DFT results

Pb6S2SeTe3 (Pmmm) / r²SCAN+rVV10 / volume: 30.9 Å³ per atom
CaCo2Ga2 (I4/mmm) / MS0 / formation energy: -0.24 eV per atom
Sc2Au2Cd3 (R-3m), -3.6% biaxial strain in the (0001) plane / AM05 / density of states within about 0.2 eV of the Fermi level: 0.505 states/eV per atom
AgRbCsAs (P2_1/m, monoclinic), on the lattice of CsRbAgSb / rSCAN (remark: doubtful) / hole mass (harmonic mean over directions): 2.108 m_e
NiMnSe2O8 (P-3m1, trigonal) / mTASK (remark: not the ground state; doubtful) / hole mass (harmonic mean over directions): 2.140 m_e
Pt2PdCo3 (Amm2, orthorhombic) / PET-OMat-S (machine-learned potential) / volume: 13.4 Å³ per atom
TiRuIr2 (P4/mmm) / PBEsol / volume: 14.0 Å³ per atom
Xe (Fmmm, orthorhombic) / HSE06+D3 / density: 2.774 g/cm³ / mean distance to the nearest neighbour: 4.510 Å / lattice constant a: 4.722 Å / lattice constant b: 7.881 Å / lattice constant c: 16.89 Å / shortest distance from Xe to another atom: 4.510 Å [experiment: Xe (solid, Fm-3m): density 3.78 g/cm³ (solid, cryogenic)]
Co3Ir4V (I4/mmm, tetragonal) / LDA (remark: doubtful: it includes the strain energy of another functional's geometry) / formation energy: -0.17 eV per atom
Al6Si5 (R-3c, rhombohedral), +2% uniaxial strain along [0001] / MN12-SX / computed band gap: 0.95 eV
hcp Au (P6_3/mmc, hexagonal) / PBEsol / computed band gap: 0.00 eV [experiment: Au (Fm-3m): band gap 0 eV (a metal, no gap)]
VTiHf2O8 (Imm2, orthorhombic) / r²SCAN / lattice constant a: 6.635 Å / lattice constant b: 6.647 Å / lattice constant c: 6.136 Å / density: 7.165 g/cm³ / mean distance to the nearest neighbour: 1.960 Å
Hg6TeS5 (P31m, trigonal) / PET-OMat-S+D3(BJ) (machine-learned potential) / elastic constant C44: 8.80 GPa / Poisson's ratio (Hill average): 0.394 / longitudinal speed of sound in a polycrystal: 2.983 km/s / transverse speed of sound in a polycrystal: 1.246 km/s / elastic Debye temperature: 139.2 K
MnMg2Cl6 (C2/m, monoclinic), spins ferromagnetic / LDA (remark: doubtful: it includes the strain energy of another functional's geometry) / formation energy: -1.99 eV per atom
Cs3ClBr2 (P-3m1, trigonal) / MACE-MPA-0+D3(BJ) (machine-learned potential) / formation energy: -2.09 eV per atom
V3WS2Se6 (P3m1, trigonal), on the lattice of WMo3S2Se6 / MGGAC / net magnetic moment: 0.25 μB per atom